DFT results

* α-Al2O3 (surface orientation (0001), no adsorbates), ordered monolayer of the carboxylic acid C9H18O2 (R-COOH → RCOO* + H*, R = octyl, H* on a surface anion), areal density 5.11 nm⁻², 1-molecule supercell: r²SCAN+rVV10 on rev-vdW-DF2 geometries (remark: this kind of calculation missed its lab check; such changes were mostly too negative) change in work function on coating (the step in the vacuum level, with no band bending) -0.38 eV
* clean Cu(100), ordered monolayer of the carboxylic acid C19H38O2 (R-COOH → RCOO* + ½ H2, R = octadecyl), areal density 3.94 nm⁻², 1-molecule supercell: rev-vdW-DF2 (remark: this kind of calculation missed its lab check; such changes were mostly too negative) change in work function on coating -0.86 eV
* clean monoclinic HfO2(-111), ordered monolayer of the alcohol C12H26O (R-OH → RO* + H*, R = dodecyl, H* on a surface anion), areal density 4.58 nm⁻², 2-molecule supercell: rev-vdW-DF2 (remark: this kind of calculation missed its lab check; such changes were mostly too negative; protons moved, so the layer isn't quite the equation's product) change in work function on coating (the step in the vacuum level, with no band bending) -1.66 eV
* clean W(110), ordered monolayer of the amine C6H7N (R-NH2 → RNH2*, R = phenyl), areal density 4.72 nm⁻², 2-molecule supercell: BEEF-vdW on rev-vdW-DF2 geometries (remark: this kind of calculation missed its lab check; such changes were mostly too negative) change in work function on coating -2.43 eV
* clean Mo(110), ordered monolayer of the thiol C6H6S (R-SH → RS* + ½ H2, R = phenyl), areal density 4.09 nm⁻², 2-molecule supercell: rev-vdW-DF2 (remark: this kind of calculation missed its lab check; such changes were mostly too negative) change in work function on coating -1.73 eV